Calculated properties

| formula | symmetry | case | theory | result |
|---|---|---|---|---|
| 4H-SiC | P63mc | B(Si)-B(Si) associate, 4H polytype, charge -1, spin 1/2, on the hexagonal site of Si and the hexagonal site of Si, about C1 symmetry | HSE06 | spin population summed over all B atoms 0.04 electrons; spin population summed over all C atoms 0.89 electrons; spin population summed over all Si atoms 0.06 electrons |
| zinc blende BN | - | V(B)-V(N) associate, charge +2, spin 1, about C3v symmetry | PBEsol on HSE06 geometries | spin population summed over all B atoms 0.04 electrons; spin population summed over all N atoms 1.96 electrons |